Simulation summary

Formula & Space group & Case & Functional & Remark & Result \\
\hline
adsorbed N2 on W(110) & - & - & r²SCAN+rVV10//rev-vdW-DF2 & the same calculation in rev-vdW-DF2 missed its lab check on binding energies & harmonic ΔG_ads at 200 °C, 10 Pa -0.87 eV; harmonic ΔG_ads at 300 °C, 10 Pa -0.63 eV; harmonic ΔG_ads at 400 °C, 10 Pa -0.39 eV \\
TaN & P-6m2 & WC-type structure, in tension along [2-1-10], other stresses relaxed & r2SCAN & - & E_strain at tensile strain ε = 15% 332.3 meV atom⁻¹; E_strain at tensile strain ε = 17.5% 427.6 meV atom⁻¹; E_strain at tensile strain ε = 20% 527.6 meV atom⁻¹; E_strain at tensile strain ε = 22.5% 630.1 meV atom⁻¹; E_strain at tensile strain ε = 25% 732.9 meV atom⁻¹; E_strain at tensile strain ε = 27.5% 833.9 meV atom⁻¹ \\